Simulation summary

Crystal  Symmetry  System  Method  Remark  Result
Au3NbTe4  P-43m  -3% biaxial strain in (110), no Poisson relaxation  r2SCAN  -  εs 11.6
F6Ga2Pd  Fm-3m  -  r2SCAN  doubtful: two programs disagree under PBEsol  computed Eg^dir 1.570 eV